Computed values

RPBE run on Cs3Rb5O4 (Cm), Cm order with 58% unlike pairs finished: V/N = 39.5 Å³/atom
r2SCAN run on Na₂FeO₄ (sodium ferrate) (Cmcm), collinear AFM, moments changing sign from one (001) plane to the next finished: calculated E_g^dir = 1.625 eV